First-principles data

Task: estimate the r2SCAN+rVV10 result for (C4H8N10)Cl2·2H2O in No. 2.
Answer: quadrupole coupling size (Cl) 3.31 MHz and highest NQR line (Cl) 1.85 MHz

Task: estimate the r2SCAN result for ZrTi2Zn9 in No. 166.
Answer: quadrupole coupling size (Ti) 0.242 MHz and highest NQR line (Ti) 0.052 MHz

Task: estimate the r2SCAN result for LaIr2GaP in No. 129.
Answer: quadrupole coupling size (Ga) 11.5 MHz, highest NQR line (Ga) 5.76 MHz, field gradient Vzz (P) -2.19 ×10²¹ V/m² and field gradient's asymmetry (P) 0.00

Task: estimate the r2SCAN result for ZnNiOS in P63mc.
Answer: quadrupole coupling size (Ni) 1.21 MHz, highest NQR line (Ni) 0.661 MHz, field gradient Vzz (O) -0.63 ×10²¹ V/m², field gradient's asymmetry (O) 0.77, quadrupole coupling size (O) 0.390 MHz and highest NQR line (O) 0.107 MHz

Q: What does r2SCAN give for HfNbPt4 in No. 12?
A: The quadrupole coupling size (Nb) is 10.5 MHz and the highest NQR line (Nb) is 1.73 MHz.

Q: What does r2SCAN give for TaRu3Al2 in No. 123?
A: The quadrupole coupling size (Al) is 1.05 MHz and the highest NQR line (Al) is 0.314 MHz.

Task: estimate the r2SCAN+rVV10 result for InZrTe2 in No. 164.
Answer: quadrupole coupling size (Zr) 14.3 MHz, highest NQR line (Zr) 4.28 MHz, field gradient Vzz (Te) 8.33 ×10²¹ V/m² and field gradient's asymmetry (Te) 0.00

Q: What does r2SCAN give for Zr6BAs2 in P-62m?
A: The quadrupole coupling size (As) is 4.40 MHz and the highest NQR line (As) is 2.20 MHz.

Task: estimate the r2SCAN+rVV10 result for NaMg2AlTe4 in No. 31.
Answer: quadrupole coupling size (Mg) 1.62 MHz, highest NQR line (Mg) 0.468 MHz, field gradient Vzz (Al) -0.098 ×10²¹ V/m², field gradient's asymmetry (Al) 0.75, quadrupole coupling size (Al) 0.349 MHz and highest NQR line (Al) 0.096 MHz

Task: estimate the r2SCAN result for KTl(SH)2 in No. 87.
Answer: quadrupole coupling size (S) 26.8 MHz and highest NQR line (S) 13.4 MHz

Q: What does r2SCAN+rVV10 give for NaSrYBr6 in No. 163?
A: The quadrupole coupling size (Br) is 74.8 MHz and the highest NQR line (Br) is 40.8 MHz.

Task: estimate the r2SCAN+rVV10 result for CsLiGaI3 in No. 11.
Answer: quadrupole coupling size (Li) 0.040 MHz, highest NQR line (Li) 0.021 MHz, field gradient Vzz (Ga) -0.97 ×10²¹ V/m², field gradient's asymmetry (Ga) 0.51, quadrupole coupling size (Ga) 4.02 MHz and highest NQR line (Ga) 2.09 MHz

Task: estimate the r2SCAN result for Zr4TiIn3 in No. 139.
Answer: quadrupole coupling size (Ti) 32.9 MHz and highest NQR line (Ti) 7.04 MHz

Task: estimate the r2SCAN result for Ca2Cu2US5 in No. 12.
Answer: quadrupole coupling size (Cu) 11.4 MHz and highest NQR line (Cu) 5.74 MHz

Q: What does r2SCAN+U give for Ba2NiTe4O10Cl2 in No. 2?
A: The quadrupole coupling size (Ni) is 24.2 MHz, the highest NQR line (Ni) is 12.6 MHz, the field gradient Vzz (Cl) is 5.18 ×10²¹ V/m², the field gradient's asymmetry (Cl) is 0.23, the quadrupole coupling size (Cl) is 10.2 MHz and the highest NQR line (Cl) is 5.16 MHz.

Task: estimate the r2SCAN result for HfVAl in Cmcm.
Answer: quadrupole coupling size (V) 2.31 MHz, highest NQR line (V) 0.469 MHz, field gradient Vzz (Al) -1.84 ×10²¹ V/m², field gradient's asymmetry (Al) 0.80, quadrupole coupling size (Al) 6.51 MHz and highest NQR line (Al) 1.78 MHz

Q: What does r2SCAN give for LaUZn2Sb2O2 in No. 99?
A: The quadrupole coupling size (Zn) is 3.42 MHz, the highest NQR line (Zn) is 0.955 MHz, the field gradient Vzz (O) is 0.96 ×10²¹ V/m², the field gradient's asymmetry (O) is 0.95, the quadrupole coupling size (O) is 0.594 MHz and the highest NQR line (O) is 0.158 MHz.

Q: What does r2SCAN give for LaCu4Al2 in I4/mmm?
A: The quadrupole coupling size (Cu) is 5.86 MHz, the highest NQR line (Cu) is 3.02 MHz, the field gradient Vzz (Al) is 0.12 ×10²¹ V/m², the field gradient's asymmetry (Al) is 0.00, the quadrupole coupling size (Al) is 0.435 MHz and the highest NQR line (Al) is 0.130 MHz.

Q: What does r2SCAN give for Ca2Ni3CuSi4 in No. 115?
A: The quadrupole coupling size (Cu) is 7.14 MHz and the highest NQR line (Cu) is 3.57 MHz.

Q: What does r2SCAN give for LaAlGe in P63/mmc?
A: The quadrupole coupling size (Al) is 3.46 MHz, the highest NQR line (Al) is 1.04 MHz, the field gradient Vzz (Ge) is -1.95 ×10²¹ V/m², the field gradient's asymmetry (Ge) is 0.00, the quadrupole coupling size (Ge) is 9.22 MHz and the highest NQR line (Ge) is 1.54 MHz.

Q: What does r2SCAN+rVV10 give for Sr6Bi2AsP in P21/c?
A: The quadrupole coupling size (As) is 28.9 MHz, the highest NQR line (As) is 16.3 MHz, the field gradient Vzz (P) is 1.49 ×10²¹ V/m² and the field gradient's asymmetry (P) is 0.92.

Task: estimate the r2SCAN+U+rVV10 result for NaVI4 in No. 2.
Answer: quadrupole coupling size (V) 8.46 MHz and highest NQR line (V) 1.78 MHz

Q: What does r2SCAN give for ScMgCo in No. 107?
A: The quadrupole coupling size (Mg) is 1.25 MHz, the highest NQR line (Mg) is 0.374 MHz, the field gradient Vzz (Co) is 1.93 ×10²¹ V/m², the field gradient's asymmetry (Co) is 0.00, the quadrupole coupling size (Co) is 19.6 MHz and the highest NQR line (Co) is 4.20 MHz.

Q: What does r2SCAN give for HfTi2Ru in No. 71?
A: The quadrupole coupling size (Ti) is 16.0 MHz, the highest NQR line (Ti) is 3.41 MHz, the field gradient Vzz (Ru) is 2.29 ×10²¹ V/m², the field gradient's asymmetry (Ru) is 0.29, the quadrupole coupling size (Ru) is 25.5 MHz and the highest NQR line (Ru) is 7.51 MHz.

Q: What does r2SCAN+rVV10 give for Cs2Cu2PaS4 in No. 12?
A: The quadrupole coupling size (Cu) is 8.14 MHz and the highest NQR line (Cu) is 4.48 MHz.

Task: estimate the r2SCAN result for BaPdZnAl in No. 160.
Answer: quadrupole coupling size (Pd) 89.7 MHz, highest NQR line (Pd) 26.9 MHz, field gradient Vzz (Zn) 9.62 ×10²¹ V/m², field gradient's asymmetry (Zn) 0.00, quadrupole coupling size (Zn) 28.4 MHz and highest NQR line (Zn) 8.52 MHz

Task: estimate the r2SCAN result for La2Ni3RuGa4 in P-4m2.
Answer: quadrupole coupling size (Ru) 73.8 MHz and highest NQR line (Ru) 22.1 MHz

Task: estimate the r2SCAN+rVV10 result for Fr5CuO2Se in No. 123.
Answer: quadrupole coupling size (O) 3.52 MHz, highest NQR line (O) 1.06 MHz, field gradient Vzz (Se) -1.03 ×10²¹ V/m² and field gradient's asymmetry (Se) 0.00

Task: estimate the r2SCAN result for CaCu6Ga12 in No. 166.
Answer: quadrupole coupling size (Cu) 1.38 MHz and highest NQR line (Cu) 0.692 MHz

Task: estimate the r2SCAN result for LaBiRu2O7 in No. 74.
Answer: quadrupole coupling size (Bi) 121 MHz and highest NQR line (Bi) 20.2 MHz

Q: What does r2SCAN give for T2-MgAl2C2 in No. 164?
A: The quadrupole coupling size (Al) is 8.89 MHz, the highest NQR line (Al) is 2.67 MHz, the field gradient Vzz (C) is 0.87 ×10²¹ V/m² and the field gradient's asymmetry (C) is 0.00.

Task: estimate the r2SCAN+rVV10 result for VO2(IO3) in No. 9.
Answer: quadrupole coupling size (I) 979 MHz and highest NQR line (I) 286 MHz